InAl5Sb6 (Pm), -0.5% biaxial strain in the (001) plane; DFT-PBEsol; maximum first-shell Sb–neighbour separation r_max: 2.802 Å; strain perpendicular to the (001) plane: 0.280 %